Calculations on the (10-13) dinickel germanide surface [P6_3/mmc] (without spin polarization) with r2SCAN yield a workfunction of 4.69 eV.
With r2SCAN+rVV10, we obtain for the (0001) surface of NaSn4Se8 [P-3m1] a workfunction of 3.67 eV.
Calculations on the (221) B2 CaTl surface with r2SCAN+rVV10 yield a workfunction of 3.23 eV.
Calculations on the (023) Ti4GaN2 surface [Cmcm] with r2SCAN yield a workfunction of 3.59 eV.
With PBEsol, we obtain for the (110) surface of Ag3Au2Sn [Fddd] a workfunction of 4.75 eV.
Calculations on the (01-15) surface of CdSn2As2 [R-3m] with r2SCAN+rVV10 yield a workfunction of 4.24 eV.
With r2SCAN, we obtain for the (001) surface of BaCuTe2 [P4/nmm] a workfunction of 4.85 eV.
Calculations on the (061) Ta7W5 surface [Cmmm] with r2SCAN yield a workfunction of 4.83 eV.
With r2SCAN, we obtain for the (121) Hf3P surface [P4_2/n] a workfunction of 3.66 eV.
With r2SCAN, we obtain for the (314) surface of Ti4WIr3 [I4/mmm] a workfunction of 3.94 eV.
With r2SCAN, we obtain for the (31-1) Zr2Ta2C3 surface [C2/m] a workfunction of 3.79 eV.
With r2SCAN, we obtain for the (11-20) Hf5CuSb3 surface [P6_3/mcm] a workfunction of 4.13 eV.
With r2SCAN+rVV10, we obtain for the (110) surface of BiPtSe [P213] a workfunction of 4.96 eV.
With r2SCAN+rVV10, we obtain for the (131) NbMo5 surface [Cmmm] a workfunction of 4.59 eV.
Calculations on the (010) Hf2CuGe4 surface [Cmcm] with r2SCAN+rVV10 yield a workfunction of 4.36 eV.
With r2SCAN, we obtain for the (001) Hf2Ti3C4 surface [C2/m] a workfunction of 3.31 eV.
With r2SCAN, we obtain for the (112) surface of PtZn3 [I4/mmm] a workfunction of 4.74 eV.
Calculations on the (0001) ThHg6 surface [R-3] with r2SCAN yield a workfunction of 3.96 eV.
Calculations on the (1-10) Ni7PdSi8 surface [P-1] (without spin polarization) with r2SCAN yield a workfunction of 4.50 eV.
With r2SCAN+rVV10, we obtain for the (11-20) surface of Ti2Sn [P63/mmc] a workfunction of 4.29 eV.
With r2SCAN, we obtain for the (101) Cu8Al surface [I4/mmm] a workfunction of 4.45 eV.
With r2SCAN, we obtain for the (201) SmPdGa surface [Pnma] a workfunction of 3.48 eV.
With r2SCAN, we obtain for the (201) CaBe2Ge2-type SrPd2Sb2 surface a workfunction of 3.76 eV.
In the lab, Bi (R-3m) shows a work function of 4.4 eV (average of many determinations). With r2SCAN+rVV10, we obtain for the (01-12) rhombohedral bismuth surface a workfunction of 4.10 eV.